Computed values

* rhodium(III) oxide hydroxide (space group Fdd2): r²SCAN+rVV10 computed band gap 1.37 eV
* Ni7Yb2 (space group R-3m): DFT-r2SCAN computed band gap 0.00 eV